Computed values

Compound  Space group  Case  Theory  Mean outward shift of the defect site's first shell of neighbours [Å]  Largest shift of a host atom [Å]
Rb2Hf2O5  P4/mmm  neutral Rb vacancy (8-fold site), 36-atom cell  DFT-PBE  0.075  0.084
antifluorite Li2S  Fm-3m, No. 225  v_Li[0], 48-atom simulation cell  DFT-r2SCAN  0.120  0.166
Si4CGe3  R3m  neutral C-on-Si antisite (site 2 of 4), 32-atom cell  DFT-PBEsol  -0.264  0.292
InGaZnO4  R3m, No. 160  v_Ga[0], 28-atom simulation cell  DFT-PBEsol  0.168  0.429